Relaxed structures from a DFT study of these cases:
- solid Ga(C8H13O3)3 (C8H13O3 has SMILES CC([O-])=CC(=O)OC(C)(C)C); molecular crystal, hypothetical packing copied from the Al analogue
- gaseous Ga(C8H13O3)3 (C8H13O3 has SMILES CC([O-])=CC(=O)OC(C)(C)C); hypothetical packing copied from the Al analogue

They can include metastable forms, forms that only their symmetry keeps from distorting, and reference structures, such as a clean host or a free molecule. Many lattices were held, and may come from another functional.

The crystal (Ga(C8H13O3)3), relaxed in rev-vdW-DF2 with the lattice free:
{"group": "P2_1/c", "cell": {"a": 9.449, "b": 15.984, "c": 18.191, "beta": 108.71}, "sites": [["C", "4e", 0.0572, 0.7087, 0.0129], ["C", "4e", 0.0848, 0.7218, 0.881], ["C", "4e", 0.1067, 0.6336, 0.693], ["C", "4e", 0.1381, 0.6197, 0.2225], ["C", "4e", 0.1442, 0.0063, 0.1386], ["C", "4e", 0.1578, 0.0322, 0.692], ["C", "4e", 0.1582, 0.7382, 0.9675], ["C", "4e", 0.2011, 0.6702, 0.4848], ["C", "4e", 0.2118, 0.5594, 0.7008], ["C", "4e", 0.2376, 0.234, 0.3122], ["C", "4e", 0.2378, 0.0496, 0.4738], ["C", "4e", 0.2437, 0.5493, 0.2169], ["C", "4e", 0.2518, 0.0663, 0.9641], ["C", "4e", 0.2547, 0.5183, 0.7808], ["C", "4e", 0.3329, 0.5694, 0.1625], ["C", "4e", 0.3398, 0.2327, 0.7704], ["C", "4e", 0.3495, 0.1042, 0.0388], ["C", "4e", 0.3533, 0.1123, 0.5177], ["C", "4e", 0.4085, 0.6854, 0.9715], ["C", "4e", 0.4396, 0.6469, 0.7251], ["C", "4e", 0.4427, 0.5865, 0.3383], ["C", "4e", 0.4583, 0.1809, 0.8095], ["C", "4e", 0.4672, 0.0582, 0.0876], ["C", "4e", 0.4802, 0.1241, 0.4958], ["Ga", "4e", 0.4316, 0.2454, 0.6322], ["H", "4e", 0.001, 0.6123, 0.7], ["H", "4e", 0.0274, 0.6424, 0.0003], ["H", "4e", 0.028, 0.2494, 0.6376], ["H", "4e", 0.0358, 0.0266, 0.143], ["H", "4e", 0.0473, 0.2451, 0.5042], ["H", "4e", 0.0481, 0.6257, 0.1665], ["H", "4e", 0.0723, 0.0235, 0.6349], ["H", "4e", 0.0725, 0.6539, 0.87], ["H", "4e", 0.0806, 0.662, 0.635], ["H", "4e", 0.0866, 0.6051, 0.2675], ["H", "4e", 0.0979, 0.6324, 0.4675], ["H", "4e", 0.1013, 0.0502, 0.734], ["H", "4e", 0.1142, 0.7159, 0.0756], ["H", "4e", 0.1223, 0.2449, 0.7824], ["H", "4e", 0.1257, 0.5198, 0.5802], ["H", "4e", 0.1341, 0.0738, 0.9607], ["H", "4e", 0.1504, 0.7485, 0.8468], ["H", "4e", 0.1531, 0.0826, 0.4264], ["H", "4e", 0.1551, 0.0134, 0.2865], ["H", "4e", 0.1559, 0.6811, 0.7374], ["H", "4e", 0.1808, 0.0226, 0.5123], ["H", "4e", 0.1966, 0.6798, 0.2363], ["H", "4e", 0.2171, 0.0615, 0.1462], ["H", "4e", 0.2319, 0.0833, 0.687], ["H", "4e", 0.2366, 0.1652, 0.3092], ["H", "4e", 0.2554, 0.5777, 0.1033], ["H", "4e", 0.258, 0.6604, 0.5473], ["H", "4e", 0.2664, 0.1005, 0.9143], ["H", "4e", 0.2717, 0.2467, 0.8734], ["H", "4e", 0.2741, 0.6482, 0.4524], ["H", "4e", 0.2765, 0.5001, 0.4586], ["H", "4e", 0.2866, 0.5005, 0.9483], ["H", "4e", 0.2954, 0.5636, 0.8281], ["H", "4e", 0.3413, 0.0296, 0.2859], ["H", "4e", 0.3983, 0.6271, 0.1788], ["H", "4e", 0.4074, 0.5166, 0.1616], ["H", "4e", 0.4722, 0.1632, 0.8692], ["H", "4e", 0.4838, 0.5058, 0.5716], ["H", "4e", 0.4958, 0.0846, 0.4501], ["O", "4e", 0.2925, 0.6834, 0.9991], ["O", "4e", 0.3044, 0.2443, 0.198], ["O", "4e", 0.31, 0.1793, 0.0519], ["O", "4e", 0.3203, 0.1516, 0.5725], ["O", "4e", 0.3454, 0.5892, 0.6816], ["O", "4e", 0.3462, 0.5292, 0.2962], ["O", "4e", 0.4113, 0.7392, 0.9205], ["O", "4e", 0.4316, 0.6665, 0.7914], ["O", "4e", 0.4478, 0.6587, 0.3098]]}

A free molecule (24 C, 1 Ga, 39 H and 9 O atoms), relaxed in rev-vdW-DF2:
73
pbc="F F F"
H -1.939 3.677 -1.808
H 1.729 -2.785 -3.132
H 2.974 1.018 3.267
H 0.805 4.173 -3.866
H -0.99 4.184 -3.884
H -0.069 2.81 -4.579
H 4.595 -0.849 -3.342
H 4.052 -2.558 -3.258
H 4.747 -1.738 -1.82
H 4.408 3.459 1.268
H 3.858 3.159 2.951
H 2.878 4.154 1.823
H -4.531 2.746 1.611
H -3.575 4.123 2.223
H -3.976 2.763 3.31
H -0.327 2.234 2.518
H -1.086 3.85 2.642
H -1.508 2.575 3.813
H -3.409 0.514 1.186
H -2.93 0.493 2.903
H -1.692 0.274 1.634
H -2.058 0.19 -2.677
H -3.577 -0.584 -3.21
H -2.127 -0.673 -4.243
H -2.084 -2.938 -0.567
H -3.54 -1.971 -0.917
H -2.007 -1.15 -0.511
H -3.847 -3.095 -3.166
H -2.439 -4.124 -2.778
H -2.467 -3.188 -4.298
H -0.641 -1.818 3.095
H -0.599 -3.411 2.295
H -0.354 -1.927 1.331
H 1.887 -2.768 0.46
H 1.774 -4.281 1.403
H 3.175 -3.203 1.624
H 2.677 -3.262 4.112
H 1.205 -4.245 3.864
H 1.103 -2.68 4.719
O -2.224 2.794 0.483
O -0.655 -2.276 -2.716
O 1.929 -1.175 2.808
O -0.315 1.601 0.221
O -0.023 -0.411 -1.595
O 1.408 -0.45 0.725
O 0.983 2.106 -2.26
O 2.787 0.026 -1.654
O 2.421 2.149 0.165
C -1.161 2.417 -0.26
C 0.305 -1.447 -2.252
C 1.942 -0.219 1.854
C -1.118 3.013 -1.544
C 1.621 -1.854 -2.578
C 2.587 0.978 2.251
C -0.069 2.84 -2.442
C 2.758 -1.107 -2.281
C 2.797 2.061 1.401
C -0.099 3.554 -3.768
C 4.111 -1.609 -2.71
C 3.533 3.272 1.909
C -3.705 3.033 2.279
C -1.254 2.768 2.759
C -2.616 0.803 1.894
C -2.479 -0.677 -3.2
C -2.445 -2.008 -1.033
C -2.752 -3.174 -3.236
C -0.155 -2.403 2.298
C 2.091 -3.227 1.436
C 1.599 -3.219 3.899
C -2.418 2.318 1.877
C -2.1 -1.994 -2.521
C 1.344 -2.519 2.567
Ga 1.282 0.886 -0.776

A free molecule (24 C, 1 Ga, 39 H and 9 O atoms), relaxed in rev-vdW-DF2:
73
pbc="F F F"
H -0.287 3.695 -2.588
H -4.041 -1.587 1.26
H 2.672 -3.188 -1.77
H -2.315 3.747 -3.75
H -3.535 2.626 -3.06
H -2.709 2.196 -4.564
H -4.629 -3.469 0.003
H -3.226 -4.199 -0.845
H -4.4 -3.245 -1.764
H 1.131 -2.851 -4.857
H 2.751 -3.014 -4.1
H 2.166 -1.425 -4.694
H 3.73 1.612 -2.564
H 3.028 0.347 -1.509
H 4.604 1.082 -1.103
H 3.548 1.747 1.269
H 2.053 2.718 1.258
H 2.013 1.007 0.731
H 3.985 3.987 -1.706
H 4.75 3.432 -0.19
H 3.279 4.446 -0.131
H -2.02 2.712 0.364
H -2.385 3.895 1.651
H -3.699 2.915 0.952
H -0.809 0.876 3.429
H -0.576 2.624 3.167
H -0.326 1.483 1.816
H -2.909 3.143 4.004
H -3.112 1.401 4.346
H -4.304 2.255 3.328
H 2.519 -1.139 2.354
H 1.328 -1.566 3.61
H 0.772 -0.886 2.054
H -0.746 -2.887 1.635
H -0.243 -3.688 3.15
H -0.041 -4.532 1.594
H 2.386 -4.894 2.245
H 2.199 -3.94 3.744
H 3.446 -3.489 2.546
O 1.699 2.851 -1.381
O -2.986 0.547 1.926
O 1.88 -3.011 0.566
O 0.707 0.819 -1.245
O -1.6 0.376 0.142
O 0.23 -1.628 -0.137
O -1.78 0.699 -2.621
O -2.184 -1.863 -1.512
O 0.171 -1.31 -2.964
C 0.661 2.026 -1.636
C -2.555 -0.106 0.826
C 1.237 -2.349 -0.419
C -0.398 2.64 -2.349
C -3.261 -1.304 0.556
C 1.789 -2.556 -1.706
C -1.522 1.956 -2.802
C -3.051 -2.086 -0.576
C 1.231 -2.05 -2.877
C -2.573 2.692 -3.591
C -3.887 -3.32 -0.792
C 1.872 -2.366 -4.203
C 3.604 1.28 -1.521
C 2.607 1.928 0.726
C 3.788 3.64 -0.681
C -2.639 2.901 1.25
C -0.936 1.693 2.701
C -3.237 2.182 3.582
C 1.51 -1.547 2.524
C 0.005 -3.548 2.086
C 2.425 -3.88 2.669
C 2.93 2.378 -0.698
C -2.412 1.853 2.34
C 1.415 -2.97 1.976
Ga -0.787 -0.513 -1.473
